Simulation summary

r²SCAN gives Ag1 Ir1 Li4 Sn2 (P-4m2) a mean atomic volume of 16.3 Å³/atom.
r2SCAN+rVV10 gives Se4 U1 Zr1 (C2/m) a mean atomic volume of 28.5 Å³/atom.
r²SCAN predicts that Mg4 Pt15 V1 (P4/mmm) has a mean atomic volume of 15.0 Å³/atom.
r²SCAN predicts that Fe1 Pd6 Zn2 (P4_2/mnm) has a mean atomic volume of 14.3 Å³/atom.
r2SCAN+rVV10 predicts that As1 La2 (I4/mmm) has a mean atomic volume of 28.5 Å³/atom.
r2SCAN+rVV10 predicts that C11H9F2N3O2 (P21) has a mean atomic volume of 9.6 Å³/atom.
r²SCAN predicts that Cs1 F8 K2 Pa1 (I-4m2) has a mean atomic volume of 19.1 Å³/atom.
r2SCAN+U gives F1 Fe1 O4 Se1 (P-1) a mean atomic volume of 13.3 Å³/atom.